First-principles data

compound & symmetry & case & theory & remark & result & experimental value \\
\hline
AgAl(11$\bar{2}$0) surface & R$\bar{3}$m & thickness t = 10.4 Å & DFT (PBE) & - & surface energy σ 0.81 J m-2 & - \\
LiB$_2$C$_4$ & Amm2 & - & DFT (PBEsol) & - & a 3.610 angstrom; unit-cell parameter b 7.894 angstrom; unit-cell edge length c 4.521 angstrom; density 1.975 g/cm³; nearest-neighbor distance averaged over all atoms 1.598 angstrom; minimum distance between any two atoms 1.444 angstrom & - \\
CsCl-type MnV(110) surface & - & thickness t = 12.1 Å & DFT (PBEsol) & doubtful & nearest-neighbor distance averaged over all atoms 2.413 angstrom; film thickness t from the outermost nuclear positions 10.01 angstrom; minimum distance between any two atoms 2.338 angstrom & - \\
Fe$_3$Co$_4$ & I4mm & Pd$_{\mathrm{Co}}$ center (site 3 of 4), 25% Pd doping & DFT (PBEsol) & - & a 2.764 angstrom; unit-cell edge length c 21.12 angstrom; average of the 8 shortest interatomic distances from the doping site 2.620 angstrom; ΔV/V (per-atom volumes) 6.325 % & - \\
hexagonal Na$_3$Bi(0001) surface & P6$_3$/mmc & thickness t = 14.0 Å & DFT-LDA & - & electron work function 3.95 eV & - \\
chalcopyrite AgGaS$_2$(110) surface & - & thickness t = 6.0 Å & r2SCAN+D4 & - & calculated E$_{gap}$ 2.37 eV & bulk AgGaS2 (chalcopyrite, I-42d): band gap 2.6 eV (direct, approximate) \\
NiSi$_2$ & P$\bar{3}$m1 & - & DFT (PBE) & - & formation energy -0.10 eV per atom & NiSi2 (Fm-3m): formation enthalpy -85.8 kJ/mol \\
PbSe & - & ultrathin sheet & optB88-vdW & - & average electron effective mass 0.13 m_e & - \\